Calculated properties

| crystal | system | method | remark | l = 0 component of the spin population in the atom's PAW augmentation sphere [electrons] | l = 1 projected spin population in the atom's PAW augmentation sphere [electrons] |
|---|---|---|---|---|---|
| melt-quenched amorphous InGaZnO4 (quench rate 270 K/ps) | O atom (neighbours Ga at 1.87 Å (which has 4 O), Ga at 1.88 Å (4 O), Zn at 2.01 Å (3 O); 2.83 Å from the defect) at an O vacancy (charge +1; the missing O was bonded to 1 In and 3 Zn; nearest metals In at 1.6 Å, Zn at 1.9 Å, Zn at 2.3 Å, Zn at 2.4 Å and Ga at 3.6 Å) | HSE06 on r²SCAN geometries | a learned potential made the glass; this form is never the stable one in HSE06 | 0.005 | 0.060 |